First-principles data

With r2SCAN+rVV10, we obtain for AuPd₃Te₈ [C2/m, monoclinic] an average Bader charge of Pd of -0.16 e, an average Bader charge of Au of -0.30 e and an average Bader charge of Te of 0.10 e.
Calculations on Sb16Te3 [R-3m] with r2SCAN+rVV10 yield an average Bader charge of Sb of 0.07 e and an average Bader charge of Te of -0.40 e.
With r2SCAN+rVV10, we obtain for C7H10Al3FNO12P3 [P-1] an average Bader charge of N of -1.33 e, an average Bader charge of H of 0.09 e, an average Bader charge of Al of 2.61 e, an average Bader charge of C of 0.19 e, an average Bader charge of P of 3.92 e and an average Bader charge of O of -1.63 e.
With DFT (r2SCAN), we obtain for AuCu₂Sr₈ [C2/m, monoclinic] an average Bader charge of Sr of 0.82 e, an average Bader charge of Cu of -2.13 e and an average Bader charge of Au of -2.32 e.
Calculations on LaSc₂Zn₆ [P6/mmm, hexagonal] with DFT (r2SCAN) yield an average Bader charge of La of 1.18 e, an average Bader charge of Sc of 1.50 e and an average Bader charge of Zn of -0.70 e.
With DFT (r2SCAN), we obtain for MnNi₂ [C2/m, monoclinic] an average Bader charge of Mn of 0.62 e and an average Bader charge of Ni of -0.31 e.
With DFT (r2SCAN), we obtain for N₄ScZr₄ [I4/m, tetragonal] an average Bader charge of Sc of 1.47 e, an average Bader charge of Zr of 1.63 e and an average Bader charge of N of -2.00 e.
With r2SCAN+rVV10, we obtain for NNaSn [P6₃mc, hexagonal] an average Bader charge of Na of 0.82 e, an average Bader charge of Sn of 0.84 e and an average Bader charge of N of -1.66 e.